crystal & space group & system & experimental value & method & remark & result \\
\hline
Zr2MoCN (001) & Pmma, #51 & - & - & r²SCAN & - & WF 2.98 eV \\
ReRuAlSi2 & I4mm & interstitial H & - & GGA-PBEsol & - & binding energy for single-H insertion -0.71 eV; volume change on inserting one H atom 4.4 Å3; net spin moment change of the simulation cell after inserting one hydrogen atom 0.00 Bohr magnetons \\
PtAg & P4/mmm & - & - & r²SCAN & - & net magnetization 0.00 μB/atom \\
NbO$_{2}$ & I4$_{1}$/a & - & NbO2 (α, I41/a): formation enthalpy -796.22 kJ/mol, or -2.7507 eV/atom (298 K) & r²SCAN & - & formation energy from the elements -2.79 eV per atom \\
AgBe2AlO4 & P-3m1, #164 & - & - & HSE & - & calculated lowest direct bandgap 4.01 eV; calculated E$_{g}$^SOC 3.48 eV; ρ$_{calc}$ 5.09 g/cm3; decomposition energy (negative if stable) 22 meV per atom \\
RbCu$_{2}$Ga$_{3}$O$_{6}$ & R-3m & - & - & r²SCAN & - & cell volume per atom 11.6 Å³/atom \\
NaLi$_{2}$As & Fm-3m & - & - & r2SCAN+rVV10 & - & shear modulus μ 30 GPa; Young's modulus 71 GPa \\
Fe$_{2}$Mo$_{3}$O$_{12}$ & Ia-3d & - & - & r2SCAN+U & - & calculated lowest direct bandgap 2.73 eV \\
LaAgAlTaO$_{6}$ & F-43m & - & - & HSE & - & calculated band gap 4.21 eV \\
SrAs$_{2}$O$_{6}$ & P-31m & - & - & HSE & - & calculated lowest direct bandgap 6.00 eV; ρ$_{calc}$ 4.96 g/cm3; decomposition energy (negative if stable) -80 meV per atom \\
BiInF$_{8}$ & P-1 & (001)-oriented surface, atoms: as cut & - & HSE06, as a correction to r2SCAN+rVV10 & - & HSE06 depth of the valence band maximum below the vacuum level 11.86 eV; E$_{vac}$ − E$_{C}$ (HSE06) 8.19 eV \\
Sr$_{5}$Au$_{2}$O$_{7}$ & C2/m & (11-2)-oriented surface & - & r²SCAN & - & E$_{surf}$ 0.38 J/m² \\
Ru$_{2}$RhGe$_{3}$ & P2$_{1}$2$_{1}$2$_{1}$ & (011)-oriented surface & - & r²SCAN & - & WF 5.04 eV \\
Ni$_{3}$SnN & Pm-3m & (111)-oriented surface, ISPIN = 1 & - & r²SCAN & - & WF 4.81 eV \\
Th$_{2}$BCl$_{2}$ & R-3m & - & - & r2SCAN+rVV10 & - & compression modulus 39 GPa \\
PrBi$_{8}$Fe$_{7}$(BO$_{3}$)$_{16}$ & P1 & - & - & r2SCAN+U & - & ρ$_{calc}$ 5.88 g/cm3; decomposition energy (negative if stable) 22 meV per atom \\
Mg17Zn5Ga2Se24 & Pm & - & - & HSEsol & - & net magnetization 0.00 μB/atom \\
Sb2O(SO4)(TeO3) & P-1 & interstitial H & - & the study of a defect in DD-RSH-CAM (with r2SCAN's lattice and size correction) & - & DD-RSH-CAM defect formation energy of the +1 hydrogen interstitial at the valence band edge (relative to gaseous H$_{2}$) -2.65 eV \\
Ta2Co2GaSb & P-4m2 & - & - & r2SCAN+rVV10 & - & cell volume per atom 16.1 Å³/atom \\
CeTe$_{2}$I$_{2}$ & C2/m & - & - & r2SCAN+rVV10 & - & sliding energy barrier 2.31 meV/Å^2; barrier height for layer gliding (at the higher-barrier gap where there are two) 2.31 meV/Å^2 \\
Zn$_{2}$InAsTe$_{2}$ & Pmn2$_{1}$ & - & - & DD-r2SCANH with spin-orbit coupling & - & calculated band gap 1.44 eV \\
Ca3YO4 & Pm-3m & - & - & r²SCAN & - & surface energy γ of the lowest-energy face in its most stable termination 0.61 J/m²; work function ϕ of the energetically favoured termination of the easiest-to-form crystal face 2.97 eV \\
CeIn$_{7}$(BO$_{3}$)$_{8}$ & R-3 & - & - & r²SCAN & - & ρ$_{calc}$ 5.41 g/cm3; decomposition energy (negative if stable) 16 meV per atom; cohesive energy 5.86 eV per atom \\
SnGe$_{2}$Si$_{2}$ & I-4 & - & - & r2SCAN+rVV10 & - & formation energy from the elements 0.06 eV per atom \\
Cu$_{3}$Ni$_{2}$SbO$_{6}$ & C2/m & - & - & r2SCAN+U & - & formation energy from the elements -1.16 eV per atom \\
Ca4GeSi & Pmc21 & (010) surface & - & r²SCAN & on (010), with the saddle 0.18 eV below the gas & dissociative adsorption barrier of gas-phase NH$_{3}$ (r2SCAN) 0.00 eV \\
Sr5Ta4O15 & P-3c1 & - & - & r²SCAN & - & ρ$_{calc}$ 7.28 g/cm3; decomposition energy (negative if stable) -15 meV per atom; cohesive energy 6.80 eV per atom \\
Ba5BeTa24O66 & P1 & compare: mixture & - & DFT-LDA & - & DFT-LDA atomic volume 12.98 Å³/atom; LDA formation energy -3.243 eV per atom \\
RhNbO$_{4}$ & Pbcn & - & - & r2SCANh & - & cell volume per atom 10.8 Å³/atom \\
Li$_{11}$CuZr$_{4}$Nb$_{4}$Te$_{8}$O$_{48}$ & P1 & - & - & r2SCANh & - & calculated E$_{g}$^SOC 1.79 eV; ρ$_{calc}$ 5.30 g/cm3; decomposition energy (negative if stable) 20 meV per atom \\
LaCu$_{3}$Al$_{2}$ & Cmmm & - & - & r²SCAN & - & calculated band gap 0.00 eV \\
BaLa$_{2}$Co$_{5}$NiSi$_{6}$ & I-4m2 & - & - & r²SCAN & - & formation energy from the elements -0.59 eV per atom \\